compound, space group, case, theory, remark, result
Al4Ca, I4/mmm, "rearranged defect that began as C on Al's site, begun on the 4d Al site", DFT (r2SCAN), not checked against measurements; a host atom left its site as it relaxed; may depend on the cell's size, "formation energy relative to that of C's most stable site (extreme Al-rich limit, where a native defect costs no energy) 0.81 eV; formation energy relative to that of C's most stable site (extreme Ca-rich limit, where a native defect costs no energy) 0.35 eV; formation energy relative to that of C's most stable site (chemical potentials midway between their two extremes) 0.46 eV"
orthorhombic hafnium disilicide, Cmcm, (Vac_Hf + C_i) complex, DFT-PBEsol, not checked against measurements, "formation energy relative to that of C's most stable site (extreme Hf-rich limit, where a native defect costs no energy) 2.75 eV; formation energy relative to that of C's most stable site (extreme Si-rich limit, where a native defect costs no energy) 0.00 eV; formation energy relative to that of C's most stable site (chemical potentials midway between their two extremes) 0.91 eV"